## surface reaction CCH<sub>2</sub>CH<sub>2</sub>CCCHCHC* + O* ⟶ CCHCH<sub>2</sub>CCCHCHC* + OH* on the Ru(0001) slab
r²SCAN+rVV10//rev-vdW-DF2 results
remark: the same calculation in rev-vdW-DF2 missed its lab check
E<sub>act</sub> vs. separately adsorbed reactants: 1.80 eV

## reaction TiBr4* + Al* → TiBr3* + AlBr* on Al-terminated γ-TiAl(110)
r²SCAN+rVV10//rev-vdW-DF2 results
remark: the same calculation in rev-vdW-DF2 missed its lab check; the slab's lower magnetic state isn't used
E<sub>act</sub> vs. separately adsorbed reactants: 0.11 eV

## SiH<sub>4</sub>* + Cl* -> SiH<sub>3</sub>* + HCl* on Co/Si-terminated CoSi (100)
r²SCAN+rVV10//rev-vdW-DF2 results
remark: the same calculation in rev-vdW-DF2 missed its lab check; the slab's lower magnetic state isn't used
E<sub>act</sub> vs. separately adsorbed reactants: 0.71 eV

## the reaction MoO2Cl2* + SiCl3* → MoO2Cl* + SiCl4* on Si-terminated tetragonal MoSi2(112)
r²SCAN+rVV10//rev-vdW-DF2 results
remark: the same calculation in rev-vdW-DF2 missed its lab check; further bonds break past the saddle
E<sub>act</sub> vs. separately adsorbed reactants: 1.51 eV

## surface reaction CCHCHCHCCHO* + O* ⟶ CCCHCHCCHO* + OH* on the Mo(111) slab
optB88-vdW//rev-vdW-DF2 results
remark: the same calculation in rev-vdW-DF2 missed its lab check
E<sub>act</sub> vs. separately adsorbed reactants: 1.15 eV

## surface reaction CH<sub>3</sub>N(CH<sub>2</sub>)NH<sub>2</sub>* + O* ⟶ CH<sub>3</sub>N(CH)NH<sub>2</sub>* + OH* on the W(110) slab
RPBE//rev-vdW-DF2 results
E<sub>act</sub> vs. separately adsorbed reactants: 1.36 eV

## the reaction Al(CH3CH(CH2)CH3)3* + TiF4* → Al(CH3CH(CH2)CH3)3F* + TiF3* on Al-terminated Al3Ti(110)
RPBE//rev-vdW-DF2 results
remark: the saddle is only one stage's, and another may be higher; DFT didn't follow the whole path
E<sub>act</sub> vs. separately adsorbed reactants: 1.19 eV

## the reaction CH2CH* + O* → C2H2* + OH* on Ni(111)
rev-vdW-DF2 results
remark: this method missed its lab check
E<sub>act</sub> vs. separately adsorbed reactants: 1.00 eV

## surface reaction Ta(CH<sub>3</sub>)<sub>4</sub>Cl_ads + H_ads → Ta(CH<sub>3</sub>)<sub>3</sub>Cl_ads + CH<sub>4</sub>_ads on Al-terminated Al<sub>3</sub>Ta(110)
RPBE//rev-vdW-DF2 results
remark: a lower path, on which other bonds change too, may exist; a lower minimum lies just before the saddle
E<sub>act</sub> vs. separately adsorbed reactants: 0.40 eV

## surface reaction CH<sub>3</sub>NC(CH<sub>3</sub>)N* + O* ⟶ CH<sub>3</sub>C(N)NCH<sub>2</sub>* + OH* on the Cu(111) slab
rev-vdW-DF2 results
remark: this method missed its lab check
E<sub>act</sub> vs. separately adsorbed reactants: 0.76 eV

## NH<sub>3</sub>* + F* → NH<sub>2</sub>* + HF* on Si-terminated C54-TiSi<sub>2</sub>(111)
rev-vdW-DF2 results
remark: this method missed its lab check
E<sub>act</sub> vs. separately adsorbed reactants: 0.96 eV

## reaction of adsorbed acac with adsorbed O to give adsorbed CH<sub>3</sub>C(O)CC(CH<sub>3</sub>)O and OH on Ir(211), acac: acetylacetonate
RPBE//rev-vdW-DF2 results
remark: a much lower path may exist
E<sub>act</sub> vs. separately adsorbed reactants: 2.28 eV